First-principles data

crystal, case, functional, remark, result
gas-phase dissociative ionization e⁻ + ZrCl2(OMe) → ZrCl(OMe) + Cl⁺ + 2 e⁻, -, ωB97M-V//ωB97X-D3(BJ), not checked against measurements; a ground state's spin is unsure, thermochemical threshold energy at 0 K 18.40 eV
amorphous oxide with a metal composition of In:Ga:Zn = 2:1:2, "Zn atom (neighbours O at 1.92, 1.95, 1.99 and 2.04 Å; nearest metal Zn at 2.92 Å), non-defective cell, melt-quench realization 2", r2SCAN, not checked against measurements; a learned potential made the glass, initial-state Zn 1s binding-energy shift (relative to its element's mean in the defect-free film) -0.09 eV
AlFI* → AlF* + I* on Al/Co-terminated CoAl(110), -, r²SCAN+rVV10//rev-vdW-DF2, the same calculation in rev-vdW-DF2 missed its lab check; a bond is so stretched that an adsorbate may be little more than its pieces; the slab's lower magnetic state isn't used, activation barrier from the adsorbed reactant 0.24 eV
O vacancy near the interface of monoclinic HfO₂(001) on amorphous SiO₂, "interface 1 + 2.5 Å into m-HfO₂, 4 hafnium neighbours", TASK, one site in one model; the same calculation in HSE06 missed its lab check, effective correlation energy U (charge +1) -0.16 eV; effective correlation energy U (charge 0) 1.50 eV; effective correlation energy U (charge -1) 0.40 eV